Formula, Space group, Theory, Remark, Result
orthorhombic Al₂ZrO₅, Cmcm, rev-vdW-DF2, -, theoretical minimum vertical band gap 4.910 eV
tetragonal CoNiMn₂, P4/mmm, mBEEF, -, magnetization M 2.30 μB/atom
palmierite-type Ba₃Nb₂O₈, -, HISS, -, theoretical band-gap energy 6.91 eV
trigonal BaMgS₂O₈, P3̄m1, PBEsol, doubtful, hole conductivity effective mass (directional harmonic mean) 2.173 m_e
Lu2TaNbO8, P2, PBEsol, -, B_0 160 GPa
hexagonal ZnO, P6₃mc, MACE-MPA-0 (machine-learned potential), without LO-TO splitting, highest-frequency Γ mode without LO–TO splitting 520 cm-1
trigonal Cd₅MgSe₄Te₂, P3m1, HSE06, -, theoretical minimum vertical band gap 1.059 eV
hexagonal TiNb₂, P6₃/mmc, MS-PBEl, -, cell volume per atom 17.7 Å^3/atom